We ran HSE06 on r2SCAN geometries (VASP) on bismuth occupying the silicon site at a triple Shockley fault with (5,3) stacking on the (0001) plane of SiC [P6₃mc] (4H polytype, Zhdanov numbers counted towards the Si face, charge +1) (remark: not checked against measurements; uncertain by about 0.01 eV from the potential step across the fault) and found that its segregation energy (on the site nearest the fault plane, negative if bound, from the bulk's hexagonal site, from the side of the polar fault on which the guest's energy is lower) is 0.204 eV and its segregation energy (on the lowest site near the fault, negative if bound, from the bulk's hexagonal site, from the side of the polar fault on which the guest's energy is lower) is 0.127 eV. We ran HISS on an O vacancy holding one H in amorphous In-Zn oxide (In:Zn = 1:5) (mean over sites) (remark: a learned potential made the glass; not checked against measurements; in r2SCAN it would probably ionise first at some sites) and found that its lowest saddle-point energy relative to the metal-bound H state for a single hop to a hydroxyl, q = +1 is 1.59 eV. We ran B2GP-PLYP-D3(BJ)//ωB97X-D3(BJ) on the GaH₃⁻ + AsH₃ channel of dissociative attachment to GaH₃(AsH₃) in the gas phase (remark: not checked against measurements) and found that its thermochemical threshold E_th(0 K) is 0.20 eV. When a gain peak (mostly the antisymmetric C-H stretch of CH3 bonded to Ga) in the infrared difference spectrum (after less before, reacting groups only, field normal to the surface, 20 cm-1 line width) of the step O-H* + GaMe3 → O-GaMe2* + CH4 on (101) surface of α-cristobalite SiO₂ with 4.9 Q³ silanols/nm² (1.6 nm² cell) is calculated with r2SCAN+rVV10 (remark: such values missed their lab check in r2SCAN+rVV10; the product may have lower forms), the harmonic wavenumber is 3112 cm^-1. When lanthanum-doped wurtzite Al₀.₇₅Sc₀.₂₅N (8.33% of cation sites) ((0001) film at -1% biaxial strain, one quasi-random Al32Sc12La4N48 cell, single domain) is calculated with r2SCAN+rVV10 (remark: this method missed its lab check), the effective d33 of a film clamped by its substrate, along the film normal is 8.36 pm/V. When the reaction Rh(acac)(cod)* → Rh(cyclo[CH2CH2CHCHCH2CHCHCH])(acac)* + H* on Rh(111) precovered with 1.3 acac per nm² (1.57 nm² cell, acac: acetylacetonate, cod: 1,5-cyclooctadiene) is calculated with harmonic transition-state theory on optB88-vdW//rev-vdW-DF2 (remark: the same calculation in rev-vdW-DF2 missed its lab check on clean surfaces' barriers; any barrier to entering the layer is left out; may be too fast, as any rise to the separated fragments isn't counted), the decadic logarithm of the reactive sticking coefficient at 300 °C in the absence of blocking by the layer is 0.0. When SiH2(NHtBu)2 adsorbed on fluorinated monoclinic ZrO2(-111), with 18.0 F per nm² (coverage 0.75 per nm², intact) is calculated with HSE06-D3//r2SCAN+rVV10 (remark: not checked against measurements; the surface is metastable, as it has a lower form; a bond of the surface opens), the adsorption energy E_ads (negative = exothermic) is -1.32 eV. We ran hybrid DFT (HSE06) on O-vacancy defect in a-InGaZnO₄ cooled at 270 K ps⁻¹ (mean over 5 sites with 1 In + 1 Ga + 2 Zn around the O site) (remark: a learned potential made the glass; not checked against measurements; the RPA puts such levels lower in energy; some of its traps are shallow in r2SCAN, and may ionise in a larger cell) and found that its (+2/0) charge transition level below the conduction band minimum, after any downhill hop in each charge state is -0.19 eV. When one NH3 molecule in H-containing amorphous SiBCN (8 at.% H, simulated as Si₂₈B₂₄N₅₄C₈H₁₀) (at one cell's bottleneck, centred 1.35 Å from the nearest atom of the undisturbed glass, closest contact N to H 1.63 Å) is calculated with transition-state theory on r2SCAN+rVV10 (remark: not checked against measurements; the glass is a bond-switching model; for the intact gas, which may also react with the glass; the gas only turns or shifts at the saddle; the barrier is only a lower bound for its path; a lower path may be missing; uncertain by an order of magnitude or more; a real film may be far more permeable), the log10(P in mol/m/s/Pa) for the given cell, dilute-gas regime, 200 °C is -22.4 and the log10(P in mol/m/s/Pa) for the given cell, dilute-gas regime, 400 °C is -20.4. When Si(NH₂)(SiH₃)₂(NHSiH₃) + H₂O → SiH₃(NH₂) + Si(OH)(NH₂)(SiH₃)₂ (in water) (undissociated molecules at 1 mol/L in pure water, no explicit solvent) is calculated with ωB97M-V/C-PCM//B3LYP-D4 (remark: checked against only a few measurements), the change in Gibbs energy on reaction at 25 °C is -40.4 kJ mol⁻¹. We ran RPBE on PBEsol geometries on substitutional Au (Cu site) at the 1/2⟨110⟩ dislocation of edge character in Cu [Fm-3m] (Burgers vector 1/2⟨110⟩, line along ⟨112⟩, glide plane (111), one defect per 8.7 Å of line) (remark: the same calculation in r2SCAN missed its lab check) and found that its E_b to the dislocation, positive if attractive is 0.21 eV. When substitutional Sc on the Ga site (ScGa) in β-Ga₂O₃ [C2/m] (on the 4i site with 6 O neighbours at a mean 2.00 Å) is calculated with DFT (r2SCAN), the Bader charge of the Sc atom in charge state 0 is 2.12 e. When the gas-phase reaction Ti(vinyl)Cl3 → TiHCl3 + C2H2 is calculated with PBE0-D3(BJ)//ωB97M-V (remark: not checked against measurements; the saddle lies below the separated products), the one-step activation enthalpy at 298 K is 190.6 kJ mol⁻¹. We ran ωB97M-V//ωB97X-D3(BJ) on gaseous SiH(OMe)2 (name: hydridodimethoxosilicon) and found that its Si 3p AO contribution to the ionized MO (vertical ionization) is 44 %, its O 2p AO contribution to the ionized MO (vertical ionization) is 21 %, its Si 3s AO contribution to the ionized MO (vertical ionization) is 19 %, its H 1s AO contribution to the ionized MO (vertical ionization) is 10 %, its share of the vertical-ionization hole orbital not accounted for by the isolated atoms' occupied shells is 5 % and its rms radius of the orbital vacated by ionization without geometry relaxation is 1.7 Å. We ran LDA on r2SCAN+rVV10 geometries on an orthorhombic (Pca2_1) HfO₂(001) ferroelectric capacitor with Mo(110) electrodes at zero bias (6 cation planes thick, bcc Mo strained to fit the film, abrupt single-domain model, polarization counted from cubic fluorite) (remark: not checked against measurements; the film is so thin that its interfaces distort its middle) and found that its out-of-plane electric field in the film (negative when opposite to the polarization) is 1.5 MV/cm. We ran ωB97M(2) with measured sublimation enthalpies on the reaction Ru(Me-amd)2(CO)2(g) + 4 HCOOH(g) → Ru(s) + 4 HCN(g) + 10 CO(g) + 11 H2(g) (Me-amd: N,N'-dimethylacetamidinate) (remark: the same calculation in ωB97M-V missed its lab check) and found that its change in enthalpy on reaction, ΔH, at 298 K is 13.09 eV. We ran spin-polarized r2SCAN+rVV10 on geometries relaxed without spin on a CoAl(110)/Pca2_1-ZrO₂(001)/CoAl(110) heterostructure under short-circuit boundary conditions (8 cation planes thick, CsCl-type CoAl strained to fit the film, abrupt single-domain model, polarization counted from cubic fluorite) (remark: the same calculation in HSE06 missed its lab check; the electrode is strained by up to 6.5%; sensitive to spin) and found that its conduction-band offset from the electrode Fermi level (P away from the interface) is 1.25 eV, its electron barrier Φ_e at the interface with positive bound polarization charge is 2.13 eV, its hole barrier height for polarization directed away from the interface is 3.17 eV and its depth of the valence-band maximum below the electrode Fermi level (P toward the interface) is 2.29 eV. When the gas-phase reaction Mo(NtBu)2(StBu)2 + NH3 → Mo(NtBu)2(NH2)(StBu) + tBuSH is calculated with transition-state theory on ωB97M-V//PBE0-D3(BJ) (remark: not checked against measurements; the barrier from the reactants' complex may be much higher), the log10 of the pseudo-first-order rate constant in s⁻¹ at 100 Pa of co-reactant and 200 °C is -7.5, the log10 of the pseudo-first-order rate constant in s⁻¹ at 100 Pa of co-reactant and 300 °C is -5.8 and the log10 of the pseudo-first-order rate constant in s⁻¹ at 100 Pa of co-reactant and 400 °C is -4.5. When a surface Mo atom (bonded to 10 Mo, and to Cl and Hf of the adsorbate; 0.1 Å above the adsorbate-free surface's top heavy atom; one of 4 alike) beside intact adsorbed HfCl4 on clean Mo(110) surface (coverage 0.89 per nm²) is calculated with r2SCAN ΔSCF on r2SCAN+rVV10 geometries (remark: its lab check passed, but had no case like this), the binding energy of the Mo 3d5/2 photoemission line (zero at the Fermi level, calibrated using one measured line) is 227.76 eV, the Mo 3d5/2 core-level shift with respect to the substrate line is -0.13 eV, the Mo 3d5/2 BE shift from the substrate line (initial-state part only) is -0.06 eV and the final-state contribution to the Mo 3d5/2 core-level shift relative to the substrate peak is -0.07 eV. When gaseous Fe(CO)(NO)⁻ (singlet, anion of: carbonyl(nitrosyl)iron) is calculated with ωB97X-D3(BJ), the Hirshfeld charge of the iron atom is -0.10 e, the carbonyl ligand Hirshfeld charge q(CO) is -0.46 e and the Hirshfeld charge on the nitrosyl ligand is -0.45 e. We ran rev-vdW-DF2//r2SCAN+rVV10 on the reaction HfCl4 → HfCl4* (between the inhibitors) at a full inhibitor layer of acetylacetone (enol) (bound by Hacac → C5H7O2* + ½ H2; 3.4 per nm²), less one molecule per cell, on clean TiN(100) (1.78 nm² cell) (remark: not checked against measurements) and found that its ΔE_rxn (separated reactants → adsorbed products) is -1.71 eV. We ran r2SCAN+rVV10 on Hf₀.₅Zr₀.₅O₂:Gd,Ce (P21/c monoclinic), Gd on 12.5% and Ce on 6.25% of cation sites, compensating vacancies on 3.12% of O sites (stress-free, one quasi-random Hf13Zr13Gd4Ce2O62 cell) and found that its ρ is 7.781 g cm⁻³ and its effective frequency of the polar phonons is 323 cm^-1. When the elementary step Co(CH₂CHCH₂)* + * → Co(CH₂CHCH)* + H* on CoSi₂(111) with Si termination is calculated with optB88-vdW//rev-vdW-DF2 (remark: this method puts whole depositions too far uphill), the reaction energy with each species adsorbed separately is 0.49 eV. When the reaction AsH3(g) → AsH2* + H* (dissociative adsorption; AsH2 goes to the Ga atom and H to the P atom) at two bonded surface atoms (bare Ga and bare P) on clean GaP(110) (1.25 nm² cell) is calculated with transition-state theory on RPBE//r2SCAN+rVV10 (remark: r2SCAN+rVV10 missed its lab check on barriers), the log10 of the number of barrier crossings per second per free site from the gas at 1 Torr and 400 °C is -4.5, the log10 of the number of barrier crossings per second per free site from the gas at 1 Torr and 550 °C is -3.1 and the log10 of the number of barrier crossings per second per free site from the gas at 1 Torr and 700 °C is -2.2.